Within r2SCAN+rVV10, a shorted MIM capacitor with a wurtzite Al0.67Sc0.33N(0001) dielectric and Mo(110) electrodes (8 cation planes thick, ordered alloy with zigzag chains of the rarer cation, bcc Mo strained to fit the film, abrupt single-domain model, with 1 N removed and 1 O added for each outermost cation at its top interface, polarized toward the top interface, planes counted from the interface that the polarization points away from) (remark: not checked against measurements) is found to have a Bader charge averaged over the cations in cation plane 7 of 2.25 e and a Bader charge averaged over the cations in cation plane 8 of 1.63 e.
Within r2SCAN + one-dimensional multiphonon theory with HSE06 coupling, Au on Si's site next to interstitial vanadium (V, which isn't a vacancy) in diamond cubic Si (space group Fd-3m) (net spin 1 μB at charge +1 and 2 μB at charge 0) (remark: may be a broken-symmetry spin state; from an extrapolated curve; other routes probably dominate; such values missed their lab check badly, and real capture can be far faster) is found to have a direct non-radiative multiphonon capture cross-section for holes at room temperature, defect initially in charge state 0 of 9.4e-16 cm².
Se on O's site in monoclinic ZrO2 (space group P21/c) (on the O site with 4 Zr neighbours at a mean 2.21 Å, net spin 0 μB at charge +4 and 1 μB at charge +3, in a metastable form at charge +3) was studied in DFT-HSE06 (remark: it has rearranged away from the named sites; one charge is never the lowest (negative U)), where its charge-state transition level (3+/4+) referenced to the VBM equals 2.83 eV and its charge-state transition level (3+/4+) under the CBM equals 2.46 eV.
Within PBE0-D3(BJ)//ωB97X-D3(BJ), the gas-phase protolysis Nb(CH3)3Cl2 + CH3OH → Nb(CH3O)(CH3)2Cl2 + CH4 (remark: the same calculation in ωB97M-V missed its lab check on activation energies) is found to have an enthalpy barrier at 298 K with respect to the free reactants on the singlet potential energy surface of 26.4 kJ mol⁻¹.
Within PBE0-D3(BJ)/SMD//B3LYP-D4, the aqueous oxidation of the Si-H bond of Si(CH3)3-H (a cluster model of hydrogen-rich SiC or SiCO) by peracetic acid (3 further explicit waters, etchant at 1 mol/L, one-step oxidation) (remark: this method missed its lab check; B3LYP-D4 and ωB97M-V disagree, so the saddle may be misplaced) is found to have a Gibbs energy of activation at 25 °C taken as the largest increase from the reactants or any preceding minimum of 99.9 kJ mol⁻¹ and a log10 of the pseudo-first-order Eyring rate constant per bond in s⁻¹ at 25 °C and 1 mol/L etchant of -4.7.
Rh on Si's site in 4H-SiC (space group P63mc) (4H polytype, charge -2, spin 3/2, on the hexagonal site of Si, about C3v symmetry, nucleus: Si with 4 C at 1.83 to 1.90 Å, 3.08 Å from the atom with the most spin, mean of 3 alike) was studied in r2SCAN on HSE06 geometries (remark: the isotropic part lacks core polarization), where its ²⁹Si isotropic hyperfine coupling constant equals -3.47 MHz and its ²⁹Si anisotropic hyperfine parameter b (with A∥ = a + 2b) equals 0.17 MHz.
the reaction ScCp3* → Sc(cyclo[CCHCHCHCH])Cp2* + H* on Al/Sc-terminated Al3Sc(111) precovered with 3.4 C2H5 per nm² (2.03 nm² cell) was studied in harmonic transition-state theory on r2SCAN+rVV10//rev-vdW-DF2 (remark: the same calculation in rev-vdW-DF2 missed its lab check on clean surfaces' barriers; the layer rearranges into a higher form than its reference, and a lower one may exist; the surface itself rearranges; may be too fast, as any rise to the separated fragments isn't counted), where its lg(k_fwd/s⁻¹) at 200 °C equals 4.6, its lg(k_fwd/s⁻¹) at 300 °C equals 6.1 and its lg(k_fwd/s⁻¹) at 400 °C equals 7.1.
polar orthorhombic (Pca21) Hf0.5Zr0.5O2 with N on 3.12% of the anion sites and compensating vacancies on 1.56% of the O sites ((001) film at -2% biaxial strain, one quasi-random Hf16Zr16O61N2 cell, uniform polarization reversal through the tetragonal structure) was studied in r2SCAN+rVV10 (remark: this method missed its lab check; real films switch at far lower fields), where its ideal coercive field from the steepest point of the switching energy profile, forward equals 13.0 MV/cm and its ideal coercive field from the steepest point of the switching energy profile, backward equals 9.7 MV/cm.
One impact of a neutral 25 eV Ar atom on SiO2(101) (α-cristobalite) with a surface Cl density of 4.9 nm⁻² (incident along the normal, on a line that passes 1.52 Å from Cl 1.5 Å above the top and 1.48 Å from Si 0.5 Å below the top, slab at 0 K, depths below the host's highest atom, negative above it) was studied in r2SCAN molecular dynamics (remark: one trajectory, not a mean), where its increase in potential energy at t = 1.2 fs equals -0.01 eV, its increase in potential energy at t = 7.1 fs equals 0.07 eV, its increase in potential energy at t = 13 fs equals 0.78 eV, its increase in potential energy at t = 19 fs equals 3.54 eV, its increase in potential energy at t = 25.3 fs equals 7.01 eV and its increase in potential energy at t = 26.7 fs equals 7.12 eV.
CH3OH* → CH3O* + H* on Rh(211) precovered with 2.8 CH2CHCH2/nm² (1.07 nm² cell) was studied in RPBE//rev-vdW-DF2, where its reverse reaction barrier with respect to separately adsorbed products equals 0.93 eV and its transition-state energy relative to that on the clean surface, both referenced to the gas phase equals 0.58 eV.
O vacancy with added N near the amorphous HfO2/amorphous In2O3 interface (2.4 Å into the amorphous In2O3 from interface 1) was studied in DFT-HSE06 (remark: one site in one model; shallow levels aren't counted; includes a wider rearrangement of the stack; a more oxidized form may be more stable), where its lowest-formation-energy charge state with the Fermi level at the valence band edge of amorphous In2O3 equals 5 e.
Within G0W0@ωB97X-D3(BJ)//ωB97X-D3(BJ), gaseous Ir(Me-amd)(C2H4)2 (name: (N,N'-dimethylacetamidinato)bis(ethylene)iridium) (remark: not checked against measurements) is found to have an IE of occupied level 19, numbered from the top with degenerate levels merged of 18.7 eV, an IE of occupied level 20, numbered from the top with degenerate levels merged of 19.1 eV, an IE of occupied level 21, numbered from the top with degenerate levels merged of 21.2 eV, an IE of occupied level 22, numbered from the top with degenerate levels merged of 23.2 eV, an IE of occupied level 23, numbered from the top with degenerate levels merged of 23.9 eV and an IE of occupied level 24, numbered from the top with degenerate levels merged of 26.6 eV.
Within r2SCAN on HSE06 geometries, Ge on Al's site next to Si on Al's site in alpha-Al2O3 (space group R-3c) (charge -1, spin 1/2, about C3 symmetry, nucleus: O with 1 Si at 1.77 Å and 2 Al at 1.81 to 1.84 Å, 2.77 Å from the atom with the most spin, mean of 3 alike) (remark: this charge is never the stable one; in a test radical the isotropic part was over 25% off the all-electron value) is found to have a ¹⁷O A_iso of -29.8 MHz and an anisotropic ¹⁷O hyperfine coupling constant b (A∥ = a + 2b) of -4.37 MHz.
The reaction N-H* + GeH4 → N-GeH3* + H2 (first ligand exchange) on (0001) surface of β-Si3N4 covered with NH2 (6.0 nm⁻²) and NH (6.0 nm⁻²) (1.50 nm² cell) was studied in transition-state theory on r2SCAN+rVV10 (remark: this method missed its lab check on barriers), where its log10 of the reaction rate per free site (s⁻¹) from the gas phase at 1 Torr and 100 °C equals -19.8, its log10 of the reaction rate per free site (s⁻¹) from the gas phase at 1 Torr and 200 °C equals -15.2, its log10 of the reaction rate per free site (s⁻¹) from the gas phase at 1 Torr and 300 °C equals -12.1, its log10 of the reaction rate per free site (s⁻¹) from the gas phase at 1 Torr and 400 °C equals -10.0, its log10 surface reaction rate constant (s⁻¹, from the adsorbed state, 100 °C) equals -12.8 and its log10 surface reaction rate constant (s⁻¹, from the adsorbed state, 200 °C) equals -7.7.
the SiH2CH3–H bond-breaking step SiH3CH3* → SiH2CH3* + H* on Si-terminated CoSi2(111) with 3.6 CO nm⁻² preadsorbed (1.12 nm² cell) was studied in harmonic transition-state theory on r2SCAN+rVV10//rev-vdW-DF2 (remark: the same calculation in rev-vdW-DF2 missed its lab check on clean surfaces' barriers), where its lg(k_fwd/s⁻¹) at 200 °C equals 7.3, its lg(k_fwd/s⁻¹) at 300 °C equals 8.2, its lg(k_fwd/s⁻¹) at 400 °C equals 8.8 and its 300 °C reverse rate constant per site at unit coverages, log10(k/s⁻¹) equals 3.0.
the aqueous cleavage of the Si-O bond of Si(OSiH3)2(NH2)-OSiH3 (a cluster model of silicon oxynitride) by OH⁻ (3 further explicit waters, etchant at 1 mol/L, associative path) was studied in ωB97M-V/SMD//B3LYP-D4 (remark: this method missed its lab check; the change with temperature is unreliable; probably overstates the barrier, as another protonated group would leave first), where its Gibbs energy of activation at 80 °C taken as the largest increase from the reactants or any preceding minimum on or off the reaction path equals 56.9 kJ mol⁻¹.
Within TASK, an O monovacancy near the interface of Al2O3-capped, In-terminated InP(001) (0.1 Å into the amorphous Al2O3 from interface 1, the upper cation-terminated (001) face of InP against Al2O3, at a site bonded to 1 Al + 2 In) (remark: one site in one model; includes a wider rearrangement of the stack; not converged with the cell's size; a charge may be bound only by the small cell; the same calculation in HSE06 missed its lab check) is found to have a defect effective U parameter centered on charge state 0 of 1.72 eV.
A Nb_Hf-C_O pair in monoclinic HfO2 (charge 0, spin 1/2, on the O site with 4 Hf at a mean 2.20 Å, about C1 symmetry, nucleus: O with 3 Hf at 2.12 to 2.26 Å and 1 Nb at 2.30 Å, 2.61 Å from the atom with the most spin) was studied in PBEsol on HSE06 geometries (remark: this charge is never the stable one), where its ¹⁷O A_iso equals -14.2 MHz, its anisotropic ¹⁷O hyperfine coupling constant b (A∥ = a + 2b) equals -5.38 MHz, its ¹⁷O nuclear quadrupole coupling e²Qq/h equals -1.47 MHz and its Voronoi spin population of the atom equals 0.035 electrons.
Within rev-vdW-DF2, subsurface P interstitial at the Si-terminated (112) surface of tetragonal WSi2 (1.2 P atoms/nm², most stable site 2.15 to 4.3 Å deep) (remark: metastable, as a structure with a displaced host atom lies over 1 eV lower) is found to have a ν_min(P) (lowest of 3 modes, fixed host) of 215 cm^-1, a median of the three phosphorus vibration frequencies in the rigid-lattice approximation of 345 cm^-1 and a P vib. freq. (fixed host, max. of 3 modes) of 602 cm^-1.
Within r2SCAN with a full core hole, an O atom (of a hydroxyl; neighbours In at 2.12 Å (which has 5 O), Zn at 2.17 Å (5 O), In at 2.37 Å (6 O); H at 0.973 Å; 0.97 Å from the defect) at interstitial H (charge +1; as a hydroxyl; nearest metals Ga at 2.6 Å, Zn at 2.7 Å, In at 2.7 Å, In at 3.0 Å and In at 3.0 Å) in a-InGaZnO4 cooled at a rate of 270 × 10¹² K/s (1 eV broadening, energy scale calibrated to ZnO's measured peak) (remark: not checked against measurements; a learned potential made the glass; includes a lasting rearrangement of the glass) is found to have an O K-edge σ_abs at peak 1 of 3 of 1.36 Mb, a X-ray absorption cross-section σ at the 2nd of 3 O K-edge peaks of 0.53 Mb and an O K-edge XAS peak height (absolute cross section, 3rd of 3 peaks) of 0.54 Mb.
polar Pca2₁ ZrO2 containing Eu on 12.5% of cation sites together with compensating O-site vacancies on 3.12% of O sites (stress-free, one quasi-random Zr28Eu4O62 cell, single domain, axis 1 the long one and 3 along the polarization as counted from fluorite) was studied in DFT-PBEsol (remark: not checked against measurements; a more distorted form of the stress-free polar phase is lower; functionals disagree widely), where its d33 equals -2.5 pm/V and its effective piezoelectric coefficient d33,f of a clamped film along c equals -2.84 pm/V.
Within r2SCAN on HSE06 geometries, Sn on Ge's site next to a vacancy of Si in zinc-blende SiGe (space group F-43m) (an ordered alloy, charge +1, spin 1/2, about Cs symmetry, nucleus: Si with 4 Ge at 2.40 Å, 6.09 Å from the atom with the most spin, mean of 2 alike) (remark: sensitive to the k-mesh) is found to have a Voronoi spin population of the atom of 0.014 electrons.
Ti on Hf's site next to a vacancy of Hf in HfSiO4 (space group I41/amd) (charge -1, spin 1/2, about C1 symmetry, nucleus: Si with 4 O at 1.58 to 1.66 Å, 3.21 Å from the atom with the most spin) was studied in DFT-HSE06 (remark: this charge is never the stable one), where its Voronoi spin population of the atom equals -0.001 electrons.
Within DFT-PBEsol, randomly placed Cl atoms on Mo sites in Mo (space group Im-3m) (12.0 per 100 lattice sites) (remark: many defects may have changed form on relaxing) is found to have a DOS at E_F of 0.66 states/(eV atom).
The reaction Si-H + HBr → Si-Br + H2 of one molecule with one Si-H bond in Si40C44H60 model of a-SiC:H at 42 at% H (at one 1.49 Å bond picked as typical, with the attacked Si bonded to 2 H and 2 C, and the leaving H to 1 Si) was studied in PBE0-D3(BJ) on r2SCAN+rVV10 geometries (remark: the glass is a bond-switching model), where its calculated band gap at Γ of the host cell before the molecule is added equals 4.32 eV, its calculated band gap E_g of the simulation cell (Γ point, pre-reactive complex) equals 4.28 eV, its calculated E_g (Γ point, TS) equals 3.67 eV and its calculated E_g (supercell, Γ, product state) equals 4.26 eV.
Within DFT (LDA), rutile-structured TiO2 with Ti-site co-substitution of 1 Be and 1 W per 16-f.u. supercell (lowest arrangement found, stress-free, space group P1, the ideal rutile cell's axes a ≤ b, single domain at 0 K and fixed strain) (remark: the same calculation in r2SCAN+rVV10 missed its lab check; the rutile cell is partly reconstructed; the rutile cell can't hold a distortion that may lower it; the cell is polar, so this may be a frozen ferroelectric's response; undoped rutile TiO2 comes out much too soft) is found to have an effective k value along c over ±1 MV/cm of 132, an induced polarization P_ind at E = 1 MV/cm (along c, stiffer polarity) of 11.32 μC cm⁻², an electrostatic energy density stored under a c-axis field of 1 MV/cm in the stiffer sense of 5.38 J/cm³, a field-induced polarization at 1 MV/cm along c (softer field polarity) of 11.89 μC cm⁻² and a dielectric energy storage density at 1 MV/cm along the more polarizable of the +c and −c directions of 5.77 J/cm³.
Within binary-encounter-Bethe (BEB) theory on G0W0 levels//ωB97X-D3(BJ), gaseous MnCl2 (name: manganese dichloride) (remark: not checked against measurements) is found to have an electron-impact ionisation rate coefficient for Maxwellian electrons at kT = 2 eV of 2e-16 m³/s, an electron-impact ionisation rate coefficient for Maxwellian electrons at kT = 3 eV of 2e-15 m³/s, an electron-impact ionisation rate coefficient for Maxwellian electrons at kT = 5 eV of 1.4e-14 m³/s and an electron-impact ionisation rate coefficient for Maxwellian electrons at kT = 10 eV of 7.3e-14 m³/s.
Within HISS, the Cd_In defect in bixbyite In2O3 (on the In site with 6 O neighbours at a mean 2.19 Å, net spin 2 μB at charge +1 and 1 μB at charge 0) (remark: the same atoms are lower as another defect; the carrier changes its orbital on the way; the host also self-traps holes; from an extrapolated curve; such barriers missed their lab check, and real ones can be far lower) is found to have a classical hole capture barrier at charge 0 from the configuration coordinate diagram of 0.01 eV.
Within HSE06 (partly with r2SCAN force constants) + T-matrix and Boltzmann transport, the N_i defect in OZn (charge +1, 2 unpaired electrons, no free-carrier scattering, 1e20 defects/cm³) (remark: the same calculation in r2SCAN missed its lab check on dopants that give free carriers; the defect's scattering is probably a little low; leaves out scattering by the defect's spin or reorientation; from a small supercell, whose images affect the defect strongly) is found to have a 300 K lattice thermal conductivity k_⊥c of 40.4 W/mK and a lattice thermal conductivity along the c axis at room temperature of 40.7 W/mK.
A V_O-Si_Hf pair in ordered Hf0.5Zr0.5O2 (space group Pc, #7) (on the O site with 2 Hf + 2 Zr neighbours at a mean 2.19 Å, net spin 1 μB at charge +1 and 0 μB at charge 0, in a metastable form at charge 0) was studied in DFT-HSE06 (remark: one charge is never the lowest (negative U); the host also self-traps holes; such energies were too low in their lab check), where its E_em^vert (h⁺ capture, initial q = 0) equals 3.31 eV and its vertical photoionisation energy for hole release from charge state +1 equals 5.05 eV.
Within rev-vdW-DF2, CHC(O)CHC(CH)O* + O* → CHC(O)CC(CH)O* + OH* on Ir(100) (remark: this method missed its lab check) is found to have an E_TS − E_IS, with the reactants adsorbed separately as the initial state of 1.58 eV.
polar Pca2₁ ZrO2 containing La on 6.25% of cation sites together with compensating O-site vacancies on 1.56% of O sites ((001) film at -1% biaxial strain, one quasi-random Zr30La2O63 cell, uniform polarization reversal with the polar and spacer layers swapping roles) was studied in DFT-PBEsol (remark: not checked against measurements), where its energy barrier to polarisation reversal, ΔE_b equals 29.3 meV per formula unit, its total energy change on polarization reversal with the dopant configuration frozen equals 25.7 meV per formula unit and its c-axis spontaneous polarization, half the polarization change on switching equals 40.5 μC cm⁻².